DFT results

| compound | symmetry | system | theory | remark | density of states within about 0.4 eV of the Fermi level [states/eV per atom] |
|---|---|---|---|---|---|
| MgPd₂Cu | C2/m | Li(Cu), 1 out of 8 | DFT-r2SCAN | - | 0.217 |
| Ni₂AuSe₃ | P3̄m1 | Ag(Au), 1 out of 6 | r2SCAN+SOC | - | 0.336 |
| InB₄N₄P | R3m | N(P)[0], supercell of 40 atoms | TASK | - | 0.105 |
| TiNiSi₄ | C2/m | - | SG4 | - | 0.353 |
| SnGe₅C₂ | P1 | Ge(C)[0] (next to 4 Ge), supercell of 32 atoms | DFT-HSE06 | doubtful: the average over energy may be far from the value at the Fermi level itself, and can even change the other way | 0.010 |
| WTiMo₂S₈ | P3m1 | Nb(Mo) (site 1 of 2), 1 out of 6 | DFT-r2SCAN | - | 0.214 |
| Ba₃Mg₂In₇ | R3̄m | - | r2SCAN+SOC | - | 0.432 |
| purple plague (AuAl2) | Fm-3m | Cd substituting for Au, 1 in 8 | vdW-DF-C09 | - | 0.275 |
| Ge | - | Li(Ge), 1 out of 32 | DFT-PBEsol | - | 0.203 |
| Ru₂RhAl₃ | P4/mmm | Au(Rh), 1 out of 4 | AM05 | - | 0.522 |
| Zr3AlC2 MAX phase | P63/mmc | Au substituting for Zr (6-fold site), 1 in 24 | DFT-PBEsol | - | 0.372 |
| Hf₂NbZr₃GeSi₂ | Amm2 | - | DFT-HSE06 | - | 0.282 |